Calculated properties

tetragonal Fe<sub>6</sub>PtPdNi<sub>2</sub> (space group P4mm) was studied in PBEsol, where its density of states within about 0.2 eV of the Fermi level equals 0.802 states/eV per atom, its spin polarisation near the Fermi level equals -44.32 % and its largest spin moment on one atom equals 2.850 μB.
Within TPSS, trigonal ordered Sr<sub>0.5</sub>Ca<sub>0.5</sub>AuSn (space group P-3m1) is found to have a density of states within about 0.2 eV of the Fermi level of 0.345 states/eV per atom.